{"formula": "a Si dangling bond (backed by three O) near the interface of SiO2 on Si(001) (model 2)", "case": "2.6 Å into the amorphous SiO2 from interface 1, total charge 0, reaction: Si• + HF → Si-F + H", "xc": "LC-ωPBE", "remark": "one path at one site in one model; the released atom ends up bonded, not free; may include a change elsewhere in the stack; not checked against measurements", "saddle-point energy relative to the neutral dangling bond and HF at infinite separation [eV]": 1.10, "total-energy change from separated reactants to separated products [eV]": -1.11}
{"formula": "the gas-phase dissociative ionization e⁻ + BaBr → Ba⁺ + Br + 2 e⁻", "xc": "PBE0-D3(BJ)//ωB97X-D3(BJ)", "remark": "not checked against measurements", "thermochemical threshold at 0 K [eV]": 9.31}
{"formula": "amorphous In-Zn oxide (In:Zn = 2:1)", "case": "O atom (bonded to 2 In and 1 Zn; 3.84 Å from the defect) at an O vacancy (charge 0; the missing O was bonded to 3 In; nearest metals In at 1.4 Å, In at 2.1 Å, In at 2.4 Å, In at 3.3 Å and In at 3.3 Å)", "xc": "r²SCAN", "remark": "such values missed their lab check; a learned potential made the glass", "¹⁷O quadrupolar coupling constant C_Q [MHz]": 4.72, "electric field gradient asymmetry parameter": 0.34}
{"formula": "N occupying the oxygen site in amorphous 3:1:1 In-Ga-Zn oxide", "case": "charge 0, with N bonded to Ga at 1.90 Å, In at 2.26 Å, In at 2.27 Å, In at 2.33 Å", "xc": "r²SCAN", "remark": "a learned potential made the glass", "Bader charge of that N [e]": -1.21}
{"formula": "amorphous indium gallium zinc oxide with an atomic ratio of In:Ga:Zn = 1:2:1", "case": "Ga atom (neighbours O at 1.87, 1.90, 1.91, 2.01 and 2.02 Å; nearest metal Ga at 2.87 Å; 5.08 Å from the defect) at an O vacancy (charge +1; the missing O was bonded to 1 In, 2 Ga and 1 Zn; nearest metals Ga at 1.8 Å, Zn at 2.3 Å, Ga at 2.4 Å, In at 2.5 Å and Ga at 3.6 Å)", "xc": "HSE06 on r²SCAN geometries", "remark": "not checked against measurements; a learned potential made the glass; this method's Ga and In couplings were 30 to 70% too small in two measured radicals; the isotropic part lacks core polarization; this form is never the stable one in HSE06", "a_iso for ⁶⁹Ga [MHz]": 48.2, "smallest-magnitude principal value of the ⁶⁹Ga hyperfine tensor [MHz]": 46.3, "intermediate-magnitude principal value of the ⁶⁹Ga hyperfine tensor [MHz]": 46.6, "largest-magnitude principal value of the ⁶⁹Ga hyperfine tensor [MHz]": 51.7}
{"formula": "monoclinic gallium oxide", "case": "Sn at the Ga position (Sn_Ga), charge +1, on the Ga site with 6 O at 1.94 to 2.07 Å", "xc": "r²SCAN", "avg. Bader charge (3 O sites, 2.0 Å from defect center) [e]": -1.29, "avg. Bader charge (3 O sites, 2.1 Å from defect center) [e]": -1.31, "avg. Bader charge (2 Ga sites, 3.1 Å from defect center) [e]": 2.00, "avg. Bader charge (2 Ga sites, 3.2 Å from defect center) [e]": 2.00, "avg. Bader charge (4 Ga sites, 3.4 Å from defect center) [e]": 1.92, "QTAIM charge of a single O atom 3.4 Å away from the defect centre [e]": -1.30}
{"formula": "C", "sg": "Fd-3m", "case": "N on C's site, charge +1, no free-carrier scattering, 1e20 defects/cm³", "xc": "PBEsol (partly with r²SCAN force constants) + T-matrix and Boltzmann transport", "remark": "the same calculation in r2SCAN missed its lab check on dopants that give free carriers", "average rate of phonon scattering by defects at 4 THz [ns⁻¹]": 0.0059, "average rate of phonon scattering by defects at 6 THz [ns⁻¹]": 0.032, "average rate of phonon scattering by defects at 8 THz [ns⁻¹]": 0.11, "average rate of phonon scattering by defects at 12 THz [ns⁻¹]": 0.61, "average rate of phonon scattering by defects at 16 THz [ns⁻¹]": 3.1, "average rate of phonon scattering by defects at 24 THz [ns⁻¹]": 17}
{"formula": "amorphous InGaZnO₄ with a low mass density of 5.24 g cm⁻³", "case": "In atom (bonded to 5 O; 2.36 Å from the defect) at an O vacancy (charge +2; the missing O was bonded to 1 In and 2 Zn; nearest metals Zn at 2.2 Å, In at 2.4 Å, Zn at 3.0 Å, Ga at 3.1 Å and Ga at 3.2 Å)", "xc": "LAK on r²SCAN geometries", "remark": "such values missed their lab check, which had only other elements; a learned potential made the glass", "¹¹⁵In nuclear quadrupole coupling constant (C_Q) [MHz]": -307}